{"compound": "Y3CeNa4S8", "space_group": "R-3m", "method": "r²SCAN", "mean net atomic charge of Na from Bader analysis [e]": 0.87, "mean net atomic charge of Ce from Bader analysis [e]": 1.87, "mean net atomic charge of Y from Bader analysis [e]": 2.04, "mean net atomic charge of S from Bader analysis [e]": -1.43}
{"compound": "V2Pd5Pt4", "space_group": "P2/m", "method": "r²SCAN", "mean net atomic charge of V from Bader analysis [e]": 1.25, "mean net atomic charge of Pd from Bader analysis [e]": -0.04, "mean net atomic charge of Pt from Bader analysis [e]": -0.58}